At the LAK on r2SCAN geometries level, an O atom (bonded to 1 In, 1 Ga and 1 Zn at 1.85 to 2.07 Å) in low-density amorphous structure of InGaZnO4 at 5.24 grams per cubic centimetre (defect-free, melt-quenched sample 2) (remark: such values missed their lab check; a learned potential made the glass) shows a quadrupole coupling C_Q of ¹⁷O of 4.02 MHz.

According to rev-vdW-DF2, the Al_Ni antisite 1.4 Å below the Al-terminated NiAl(100) surface (remark: this method missed its lab check on pure metals; the clean slab may be magnetic) has a substitution energy (Al taken from solid Al, Ni returned to ferromagnetic solid Ni) of 1.62 eV.

According to PBEsol, the polar Pca2₁ phase of HfO2 with 6.25 cat.% Gd and compensating vacancies on 1.56% of O sites (biaxially strained (-2%) (111) film, one Hf30Gd2O63 special quasi-random supercell, monodomain state, direction 1 the long axis and direction 3 the polar axis, with P measured from fluorite) (remark: not checked against measurements) has a piezoelectric constant e33 of -1.61 C/m², a piezoelectric constant e31 of -0.97 C/m², a piezoelectric constant e32 of -1.43 C/m², a piezoelectric constant e15 of -0.11 C/m² and a piezoelectric constant e24 of 0.74 C/m².

According to HSE06 + Boltzmann transport with a constant mean free path, BaTl2 (P63/mmc) (r²SCAN geometry) (remark: not checked against measurements) has a transverse orbital magnetoresistance Δρ/ρ (averaged over three axes, with field times mean free path at 100 T nm) of 7.5 %, a transverse orbital magnetoresistance Δρ/ρ (averaged over three axes, with field times mean free path at 1000 T nm) of 150 %, a longitudinal orbital magnetoresistance Δρ/ρ (averaged over three axes, with field times mean free path at 100 T nm) of 2.4 % and a longitudinal orbital magnetoresistance Δρ/ρ (averaged over three axes, with field times mean free path at 1000 T nm) of 22 %.